Calculated properties

ωB97M-V//ωB97X-D3(BJ) gives the gas-phase dissociative electron attachment e⁻ + CoCp(CO)(SMe2) → Co(CO)(SMe2) + Cp⁻ (remark: not checked against measurements; the double hybrid and the other functionals disagree; a ground state's spin is unsure) a 0 K thermochemical threshold energy of 1.27 eV.

CCSD(T)//ωB97X-D3(BJ) predicts that the gas-phase dissociative electron attachment e⁻ + InF3(OMe2) → InF2(OMe2) + F⁻ (remark: not checked against measurements) has a 0 K thermochemical threshold energy of 1.47 eV.

r2SCAN-D4//ωB97X-D3(BJ) gives the gas-phase dissociative ionization e⁻ + LaCl2(OEt) → LaCl2⁺ + OEt + 2 e⁻ (remark: not checked against measurements; a structure keeps a stray imaginary mode) a 0 K thermochemical threshold energy of 10.65 eV.

r2SCAN-D4//ωB97X-D3(BJ) predicts that the NiPr$_2$⁺ (rearranged structure) + TeCl⁻ ion-pair channel of electron collisions with TeCl(NiPr$_2$) in the gas phase (remark: not checked against measurements) has a 0 K thermochemical threshold energy of 4.31 eV.

B2GP-PLYP-D3(BJ)//ωB97X-D3(BJ) gives the gas-phase dissociative electron attachment e⁻ + ScH(OiPr)2 → ScH(OiPr)⁻ + OiPr (remark: not checked against measurements) a 0 K thermochemical threshold energy of 4.61 eV.

B2GP-PLYP-D3(BJ)//ωB97X-D3(BJ) gives the gas-phase dissociative electron attachment e⁻ + MnCp(CO)2(PF3) → Mn(CO)2(PF3)⁻ + Cp (remark: not checked against measurements; the double hybrid and the other functionals disagree; a ground state's spin is unsure) a 0 K thermochemical threshold energy of 5.37 eV.

B2GP-PLYP-D3(BJ)//ωB97X-D3(BJ) predicts that the gas-phase dissociative ionization e⁻ + SiF2(NMe2) → SiF2 + NMe2⁺ (rearranged) + 2 e⁻ (remark: not checked against measurements) has a 0 K thermochemical threshold energy of 7.84 eV.

B2GP-PLYP-D3(BJ)//ωB97X-D3(BJ) gives the gas-phase dissociative electron attachment e⁻ + WCl5(OSiMe3) → WCl5 + OSiMe3⁻ (remark: not checked against measurements) a 0 K thermochemical threshold energy of 0.95 eV.

PBE0-D3(BJ)//ωB97X-D3(BJ) predicts that the gas-phase dissociative ionization e⁻ + GaMe3(thf) → GaMe3⁺ + THF + 2 e⁻ (thf: tetrahydrofuran) (remark: not checked against measurements) has a 0 K thermochemical threshold energy of 9.01 eV.

CCSD(T)//ωB97X-D3(BJ) gives the gas-phase dissociative ionization e⁻ + Pt(CO)2(CNMe) → Pt(CO)2 + CNMe⁺ + 2 e⁻ (CNMe: methyl isocyanide) (remark: not checked against measurements) a 0 K thermochemical threshold energy of 12.32 eV.

r2SCAN-D4//ωB97X-D3(BJ) gives the gas-phase dissociative ionization e⁻ + NbF5(OMe2) → NbF4(OMe2)⁺ + F + 2 e⁻ (remark: not checked against measurements) a 0 K thermochemical threshold energy of 12.38 eV.

CCSD(T)//ωB97X-D3(BJ) gives the gas-phase dissociative ionization e⁻ + Ag(MeCp) → Ag + MeCp⁺ + 2 e⁻ (remark: not checked against measurements; a ground state's spin is unsure) a 0 K thermochemical threshold energy of 9.59 eV.

ωB97M-V//ωB97X-D3(BJ) gives the gas-phase dissociative electron attachment e⁻ + LaCp2(SH) → LaCp2 + SH⁻ (remark: not checked against measurements) a 0 K thermochemical threshold energy of 1.88 eV.

CCSD(T)//ωB97X-D3(BJ) predicts that the gas-phase dissociative ionization e⁻ + AuMe(PMe3) → Au(PMe3) + CH3⁺ + 2 e⁻ (remark: not checked against measurements) has a 0 K thermochemical threshold energy of 13.06 eV.

CCSD(T)//ωB97X-D3(BJ) predicts that the gas-phase ion-pair formation e⁻ + ZrCpF2 → ZrCpF⁺ + F⁻ + e⁻ (remark: not checked against measurements) has a 0 K thermochemical threshold energy of 9.53 eV.

PBE0-D3(BJ)//ωB97X-D3(BJ) predicts that the gas-phase dissociative electron attachment e⁻ + Pd(NH2)(acac) → Pd(acac)⁻ + NH2 (acac: acetylacetonato) (remark: not checked against measurements) has a 0 K thermochemical threshold energy of 1.46 eV.

ωB97M-V//ωB97X-D3(BJ) predicts that the gas-phase dissociative ionization e⁻ + MnCp(CO)(NH3) → MnCp(CO) + NH3⁺ + 2 e⁻ (remark: not checked against measurements; a ground state's spin is unsure) has a 0 K thermochemical threshold energy of 10.65 eV.

ωB97M-V//ωB97X-D3(BJ) predicts that the gas-phase ion-pair formation e⁻ + PtCpMe3 → PtMe3⁺ + Cp⁻ + e⁻ (remark: not checked against measurements) has a 0 K thermochemical threshold energy of 8.05 eV.

r2SCAN-D4//ωB97X-D3(BJ) gives the gas-phase dissociative electron attachment e⁻ + PdCpH → PdH + Cp⁻ (remark: not checked against measurements) a 0 K thermochemical threshold energy of 0.43 eV.

B2GP-PLYP-D3(BJ)//ωB97X-D3(BJ) gives the gas-phase dissociative electron attachment e⁻ + PCl2(hmds) → PCl(hmds) + Cl⁻ (hmds: bis(trimethylsilyl)amido) (remark: not checked against measurements) a 0 K thermochemical threshold energy of -0.20 eV.

B2GP-PLYP-D3(BJ)//ωB97X-D3(BJ) gives the gas-phase dissociative electron attachment e⁻ + AsMe2(SiMe3) → AsMe(SiMe3)⁻ + CH3 (remark: not checked against measurements) a 0 K thermochemical threshold energy of 1.37 eV.

r2SCAN-D4//ωB97X-D3(BJ) gives the gas-phase dissociative electron attachment e⁻ + CrCp(CO)(NO) → Cr(CO)(NO) + Cp⁻ (remark: not checked against measurements) a 0 K thermochemical threshold energy of 2.15 eV.

r2SCAN-D4//ωB97X-D3(BJ) predicts that the gas-phase dissociative ionization e⁻ + InH(NMe2) → InH + NMe2⁺ (rearranged) + 2 e⁻ (remark: not checked against measurements) has a 0 K thermochemical threshold energy of 7.08 eV.

CCSD(T)//ωB97X-D3(BJ) gives the gas-phase ion-pair formation e⁻ + SiF2(OSiMe3) → SiF(OSiMe3)⁺ + F⁻ + e⁻ (remark: not checked against measurements) a 0 K thermochemical threshold energy of 10.35 eV.

ωB97M-V//ωB97X-D3(BJ) gives the gas-phase dissociative electron attachment e⁻ + YEt2(OH) → YEt(OH)⁻ + C2H5 (remark: not checked against measurements) a 0 K thermochemical threshold energy of 1.92 eV.

ωB97M-V//ωB97X-D3(BJ) gives the gas-phase dissociative electron attachment e⁻ + GaCl2(iPr-amd) → GaCl(iPr-amd) + Cl⁻ (iPr-amd: N,N'-diisopropylacetamidinato) (remark: not checked against measurements) a 0 K thermochemical threshold energy of 0.98 eV.

CCSD(T)//ωB97X-D3(BJ) predicts that the gas-phase dissociative ionization e⁻ + FeCpH(CO) → FeCpH + CO⁺ + 2 e⁻ (remark: not checked against measurements; some of this molecule's thresholds have a large triples correction) has a 0 K thermochemical threshold energy of 15.00 eV.

CCSD(T)//ωB97X-D3(BJ) gives the gas-phase dissociative ionization e⁻ + SeCl(NEt2) → SeCl⁺ + NEt2 + 2 e⁻ (remark: not checked against measurements) a 0 K thermochemical threshold energy of 11.72 eV.

B2GP-PLYP-D3(BJ)//ωB97X-D3(BJ) predicts that the gas-phase dissociative electron attachment e⁻ + Fe(CO)4(N2) → Fe(CO)3(N2)⁻ + CO (remark: not checked against measurements; the double hybrid and the other functionals disagree; spin-contaminated) has a 0 K thermochemical threshold energy of 1.61 eV.

ωB97M-V//ωB97X-D3(BJ) gives the gas-phase dissociative ionization e⁻ + SbH(tBu)2 → Sb(tBu)2⁺ + H + 2 e⁻ (remark: not checked against measurements) a 0 K thermochemical threshold energy of 9.80 eV.

B2GP-PLYP-D3(BJ)//ωB97X-D3(BJ) gives the gas-phase dissociative ionization e⁻ + AsMe2(OSiMe3) → AsMe(OSiMe3)⁺ + CH3 + 2 e⁻ (remark: not checked against measurements) a 0 K thermochemical threshold energy of 9.72 eV.

CCSD(T)//ωB97X-D3(BJ) gives the gas-phase dissociative electron attachment e⁻ + BCl2(NHtBu) → BCl2⁻ + NHtBu (remark: not checked against measurements) a 0 K thermochemical threshold energy of 4.14 eV.